r²SCAN run on interstitial O at the NiSi(101)/Si(111) interface, 1.95·10¹⁴ at./cm² (remark: another sort of site lies lower; an idealized interface; this method failed its lab check) finished: segregation energy from bulk Si = -0.60 eV, interfacial segregation energy relative to bulk NiSi = -3.19 eV, partition energy ΔE_part (NiSi − Si) = 2.59 eV, ΔSBH for electrons (doped − undoped) = -0.01 eV
r²SCAN+rVV10 with HSE06 band edges run on I-4 BPO4(100) on Fm-3m AgCl(110) finished: valence band offset of BPO₄ with respect to AgCl = -5.52 eV, conduction band offset of BPO₄ with respect to AgCl = 1.76 eV
r²SCAN+rVV10 run on graphene with a MgF₂(110) [P4₂/mnm] overlayer (remark: an idealized interface; this method failed its lab check) finished: clamped-ion interfacial 1/C = 13.3 m²/F, EOT increase with ions held fixed = 4.6 Å
r²SCAN run on film of Au₃Cu on ZnO(000-1) finished: interfacial energy = 0.98 J/m²
r²SCAN run on crystalline HfW on amorphous Al2O3 (remark: a learned potential made the glass; this method failed its lab check) finished: effective workfunction Φ_eff = 3.863 eV
r²SCAN run on P_Si substitutional impurity at the interface between TiC(111) and 4H-SiC(0001), 0.76·10¹⁴ at./cm² (remark: an idealized interface; this method failed its lab check on Si and Ge) finished: ΔSBH for electrons (doped − undoped) = -0.06 eV
r²SCAN+rVV10 with HSE06 band edges run on P63/mmc CuAlO2(10-10) on I-42m Cu2ZnGeSe4(001) finished: valence band offset of CuAlO₂ with respect to Cu₂ZnGeSe₄ = -1.87 eV, conduction band offset of CuAlO₂ with respect to Cu₂ZnGeSe₄ = 0.84 eV
r²SCAN+rVV10 run on Pt(111) on BP(110) finished: interfacial spacing d = 1.92 Å
r²SCAN run on TiSe on β-Ga2O3(-201) finished: interfacial energy = -1.96 J/m²
r²SCAN+rVV10 run on RuAs₂(010) [Pnnm] with an InSe(0001) [P6₃/mmc] overlayer finished: work of separation per unit area = 0.27 J/m², shortest distance across the interface = 3.27 Å, interfacial dipole energy = -0.05 eV
r²SCAN+rVV10 with HSE06 band edges run on KErS₂(10-11) [R-3m]/ScAuSn(110) [F-43m] junction (remark: 4f levels left out) finished: valence band offset of KErS₂ with respect to ScAuSn = -2.76 eV, conduction band offset of KErS₂ with respect to ScAuSn = 0.28 eV
r²SCAN+rVV10 run on Bi₂MgO₆(110) [P4₂/mnm] with a BaTiO₃(010) [Amm2] overlayer finished: work of separation per unit area = 1.51 J/m², shortest distance across the interface = 2.10 Å, interfacial dipole energy = -1.47 eV